- a bilayer of α-In2Se3 (fourfold side down) on α-In2Se3 (fourfold side up) in AcBbA BcCaB stacking, sites lettered from the bottom, anions in capitals, in an applied vertical field D/ε0, positive upward, atoms held fixed: rev-vdW-DF2 (remark: not checked against measurements) theoretical energy gap in an applied field of 2 V/nm 0.310 eV
- R-type MoSe2 homobilayer with AbA BcB stacking, sites lettered from the bottom, anions in capitals, in an applied vertical field D/ε0, positive upward, atoms held fixed: r2SCAN+rVV10 (remark: not checked against measurements) theoretical energy gap in an applied field of 2 V/nm 1.236 eV